Computed values

B2GP-PLYP-D3(BJ)//ωB97X-D3(BJ) gives the gas-phase dissociative electron attachment e⁻ + GeHMe2Cl → GeHMeCl + CH3⁻ (remark: not checked against measurements) a thermochemical threshold at 0 K of 3.42 eV.